GeSi2 (space group No. 8), ε_[010] = +1%, uniaxial; r2SCAN+rVV10; calculated band gap: 0.6 eV